Calculated properties

* Sc2Mn2CoAl in C2/m, no. 12: GGA-PBEsol net magnetic moment 0.29 μB/atom
* Y2N in P63mc, no. 186: PET-OMat-S (machine-learned potential) volume 21.0 Å³/atom